Calculated properties

DFT-LDA gives InB3N4 (P-43m, #215) (remark: doubtful: it includes the strain energy of another functional's geometry) an E_mix (ref. BN and InN, both F-43m) of 705.7 meV atom⁻¹.